Simulation summary

| Compound | Space group | Theory | Formation energy per atom [eV per atom] | experiment |
|---|---|---|---|---|
| SeO2 | Cc | PBEsol | -0.7 | SeO2 (P42/mbc): formation enthalpy = -230.1 kJ/mol (298 K) |
| KCd(CO$_3$)F | #174 | r2SCAN | -1.9 | - |
| Zn$_3$Te$_2$I$_2$ | #115 | r²SCAN+D4 | -0.6 | - |
| TaTeSe | #12 | vdW-DF3-opt2 | -0.6 | - |
| KCaCl3 | Pm-3m | r²SCAN+rVV10 | -2.6 | KCaCl3 (orthorhombic, Pnma): formation enthalpy = -1244.3 kJ/mol (298 K) |
| SrZnSb$_2$ | #129 | PBEsol | -0.6 | - |
| TlAgZrTe3 | Cmc21 | r2SCAN | -0.7 | - |
| ordered Ge$_{0.5}$Si$_{0.5}$As | #194 | r²SCAN+rVV10 | -0.1 | - |